DFT results

Formula; Space group; expt.; Functional; ΔEf [eV/atom]
ThNiC2; Amm2, #38; -; DFT-r2SCAN; -0.32
Zr2CuSb3; P-4m2; -; r2SCAN+rVV10; -0.55
NbP2; C2/m; -; DFT-r2SCAN; -0.77
pseudo-Ruddlesden–Popper Li2SrNb2O7; Cmc21, #36; -; DFT-r2SCAN; -2.92
tetragonal WSi2; -; formation enthalpy -22.4 kcal/mol (tetragonal); DFT-PBE; -0.34
YBi2O4I; P4/mmm, #123; -; r2SCAN+rVV10; -2.15
SmTh2N2F5; P3m1; -; DFT-r2SCAN; -3.61
KTl2InCl4; Fmm2; -; r2SCAN+rVV10; -1.41